{"compound": "Al4SeS3", "space_group": "P3m1", "method": "optB88-vdW", "harmonic mean of the directional hole effective masses [m_e]": 0.556}
{"compound": "Al2CaS4", "space_group": "Fd-3m", "method": "DFT-PBEsol", "harmonic mean of the directional hole effective masses [m_e]": 1.832}
{"compound": "GeSi3O8", "space_group": "P2/m, #10", "system": "(001)-plane biaxial strain: +2%, cell clamped out of plane", "method": "DFT (LDA)", "harmonic mean of the directional hole effective masses [m_e]": 1.303}
{"compound": "Ga2Al3PAs4", "space_group": "I-4m2", "method": "DFT (LDA)", "harmonic mean of the directional hole effective masses [m_e]": 0.186}
{"compound": "Al3InPAs3", "space_group": "Pm, #6", "method": "DFT (LDA)", "harmonic mean of the directional hole effective masses [m_e]": 0.221}
{"compound": "rock-salt NaI", "system": "(111)-plane biaxial strain: +0.5%", "method": "DFT-PBEsol", "harmonic mean of the directional hole effective masses [m_e]": 0.742, "strain energy [meV/atom]": 0.125, "mean biaxial stress (tension positive) [GPa]": 0.131}
{"compound": "Ti2ThO6", "space_group": "C2/c, #15", "method": "DFT-r2SCAN", "harmonic mean of the directional hole effective masses [m_e]": 2.394}
{"compound": "MnNaO2", "space_group": "P-1, #2", "method": "DFT-PBE", "remark": "doubtful", "harmonic mean of the directional hole effective masses [m_e]": 2.530}
{"compound": "InLiCs2Cl6", "space_group": "R-3m, #166", "system": "(0001)-plane biaxial strain: -0.8%", "method": "DFT-r2SCAN", "harmonic mean of the directional hole effective masses [m_e]": 1.662, "strain energy [meV/atom]": 0.730, "mean biaxial stress (tension positive) [GPa]": -0.397}
{"compound": "Sn2Ge2SeS2Te", "space_group": "P1, #1", "method": "DFT-PBEsol", "harmonic mean of the directional hole effective masses [m_e]": 0.827, "ΔE relative to the Pm ordered structure (67% unlike pairs) [meV/atom]": -0.016}
{"compound": "CrKO2", "space_group": "C2/m, #12", "method": "DFT-PBEsol", "remark": "doubtful", "harmonic mean of the directional hole effective masses [m_e]": 2.959}
{"compound": "Al3As2Sb", "space_group": "I-4m2, #119", "system": "uniaxial strain ∥ [001]: +0.75%", "method": "AM05", "harmonic mean of the directional hole effective masses [m_e]": 0.205, "strain energy [meV/atom]": 0.273, "uniaxial stress σ (positive in tension) [GPa]": 0.485}
{"compound": "SnSiO4", "space_group": "C2, #5", "system": "uniaxial ε_[010] = +1.6%, ε_⊥ = 0", "method": "DFT-PBEsol", "remark": "doubtful", "harmonic mean of the directional hole effective masses [m_e]": 6.914}
{"compound": "KLaPdO3", "space_group": "C2/m", "system": "+0.8% biaxial strain in the (010) plane", "method": "DFT-PBE", "remark": "doubtful", "harmonic mean of the directional hole effective masses [m_e]": 3.210}
{"compound": "InB5N6", "space_group": "P-62m, #189", "method": "DFT (LDA)", "remark": "doubtful", "harmonic mean of the directional hole effective masses [m_e]": 0.744}
{"compound": "Ta2O5", "space_group": "Cm, #8", "system": "uniaxial strain ∥ [001]: +4.5%", "method": "DFT-PBE", "harmonic mean of the directional hole effective masses [m_e]": 2.486, "strain energy [meV/atom]": 21.22, "uniaxial stress σ (positive in tension) [GPa]": 10.95}
{"compound": "GeTi2SnO6", "space_group": "Fm-3m, #225", "method": "DFT-r2SCAN", "harmonic mean of the directional hole effective masses [m_e]": 0.414}
{"compound": "NbTl6AsSe8", "space_group": "P-43m, #215", "method": "DFT-PBE", "harmonic mean of the directional hole effective masses [m_e]": 1.115}
{"compound": "Al6PAs2Sb3", "space_group": "P3m1, #156", "method": "DFT-r2SCAN", "harmonic mean of the directional hole effective masses [m_e]": 0.291}
{"compound": "Si2CN4", "space_group": "Aea2, #41", "system": "(001)-plane biaxial strain: +3.6%", "method": "GFN1-xTB (tight binding)", "harmonic mean of the directional hole effective masses [m_e]": 2.114, "strain energy [meV/atom]": 36.41, "mean biaxial stress (tension positive) [GPa]": 10.96}
{"compound": "MoWS3Se", "space_group": "P3m1, #156", "method": "PBE+D3(BJ)", "harmonic mean of the directional hole effective masses [m_e]": 0.813}
{"compound": "NbPb2ScO6", "space_group": "P4/mmm, #123", "method": "DFT-PBE", "remark": "doubtful", "harmonic mean of the directional hole effective masses [m_e]": 0.439}
{"compound": "Ba4Zn2AsPBi2", "space_group": "Cm, #8", "system": "(001)-plane biaxial strain: +3%", "method": "PBE+D3(BJ)", "remark": "doubtful: the gap is so narrow that the bands may be inverted", "harmonic mean of the directional hole effective masses [m_e]": 0.187}
{"compound": "tetragonal ZrO2", "system": "2.5 GPa", "method": "PBE+SOC", "remark": "doubtful", "harmonic mean of the directional hole effective masses [m_e]": 1.618}
{"compound": "Na2Rb3Br5", "space_group": "I4/mmm, #139", "system": "(001)-plane biaxial strain: +4.5%", "method": "r2SCAN+D3(BJ)", "harmonic mean of the directional hole effective masses [m_e]": 1.848, "strain energy [meV/atom]": 16.17, "mean biaxial stress (tension positive) [GPa]": 1.426}
{"compound": "NbTaLi2O6", "space_group": "R-3, #148", "method": "DFT-PBEsol", "harmonic mean of the directional hole effective masses [m_e]": 1.686, "shear modulus (VRH average) [GPa]": 99.42, "Young's modulus E in the Hill approximation [GPa]": 243.9, "single-crystal elastic constant C11 [GPa]": 270.4, "single-crystal elastic constant C12 [GPa]": 51.78}
{"compound": "Al7GaN8", "space_group": "P3m1, #156", "system": "4.5 GPa", "method": "DFT (LDA)", "harmonic mean of the directional hole effective masses [m_e]": 0.784}
{"compound": "MnPO3", "space_group": "C2/m, #12", "method": "DFT-PBE", "remark": "doubtful", "harmonic mean of the directional hole effective masses [m_e]": 2.812}
{"compound": "Sn2Ba3O7", "space_group": "I4/mmm, #139", "method": "mBJ", "remark": "doubtful", "harmonic mean of the directional hole effective masses [m_e]": 1.843}
{"compound": "TlCsCl3", "space_group": "Fm-3m, #225", "system": "(001)-plane biaxial strain: -1%", "method": "DFT-PBEsol", "harmonic mean of the directional hole effective masses [m_e]": 0.517, "strain energy [meV/atom]": 1.471, "mean biaxial stress (tension positive) [GPa]": -0.523}
{"compound": "high quartz (SiO2)", "system": "(11-20)-plane biaxial strain: -2%", "method": "DFT-r2SCAN", "remark": "doubtful", "harmonic mean of the directional hole effective masses [m_e]": 2.435, "strain energy [meV/atom]": 8.075}
{"compound": "Li4Br3Cl", "space_group": "Pm-3m, #221", "method": "revPBE", "remark": "doubtful", "harmonic mean of the directional hole effective masses [m_e]": 0.985}